wurtzite AlN, Ni interstitial (Ni_i), zero net charge by HSE06 hybrid DFT -> distance from Ni to N (the 3 nearest N) 1.94 Å, stretching force constant between Ni and N (the 3 nearest N) 9.0 eV/Å², distance from Ni to Al (the 3 nearest Al) 2.17 Å, stretching force constant between Ni and Al (the 3 nearest Al) 8.4 eV/Å², distance from Ni to Al (the 4th to 6th nearest Al) 2.38 Å, stretching force constant between Ni and Al (the 4th to 6th nearest Al) 3.5 eV/Å²